PBEsol on HSE06 geometries run on monoclinic ZrO2 in P21/c, Ge on Zr's site next to La on Zr's site, charge 0, spin 1/2, about C1 symmetry (remark: a lower, rearranged state exists) finished: net spin on all the Ge atoms = 0.00 electrons, net spin on all the La atoms = 0.01 electrons, net spin on all the O atoms = 1.01 electrons, net spin on all the Zr atoms = -0.02 electrons